Simulation summary

Formula & Space group & Functional & Theoretical band gap [eV] \\
\hline
Cs$_6$S$_4$Ti & P6$_3$mc & HSE06 & 0.7 \\